Simulation summary

Within r2SCAN+rVV10, ordered MoTiS$_{1.5}$Te$_{2.5}$ (P3m1, trigonal) is found to have a DOS within ~0.4 eV of E$_F$ of 0.376 states/eV per atom.
KAgH$_3$ (I4/mmm, tetragonal) was studied in r²SCAN, where its hole effective mass (harmonic mean over directions) equals 0.201 m₀, its polycrystalline shear modulus in the Voigt-Reuss-Hill approximation equals 14.67 GPa, its Young's modulus (Voigt–Reuss–Hill average) equals 35.65 GPa, its C$_{11}$ equals 44.56 GPa and its C$_{12}$ equals 3.77 GPa.
MgDy$_2$S$_3$ (P-3m1, trigonal) was studied in r²SCAN, where its calculated E$_g$ equals 0.00 eV.
Within r²SCAN, UPdGe (P-62m, hexagonal) is found to have a calculated E$_g$ of 0.00 eV.
Within SG4, C6H6N2O2Te (P-1) is found to have an average electron effective mass of 2.13 m₀.
Within GGA-PBEsol, CoAg$_3$ (Pm-3m, cubic) is found to have a lowest optical phonon frequency at Γ (imaginary shown as negative) of 114.9 cm⁻¹.
Within HSE, YPb$_2$ (Cmcm, orthorhombic) is found to have a DOS within ~0.2 eV of E$_F$ of 0.383 states/eV per atom.
NbPt (Pmma) (+4.5% shear strain between [001] and [100]) was studied in r²SCAN, where its DOS within ~0.2 eV of E$_F$ equals 0.825 states/eV per atom, its average Fermi velocity equals 4.072 10⁵ m/s, its strain energy per atom equals 10.84 meV/atom and its stress in shear equals 4.733 GPa.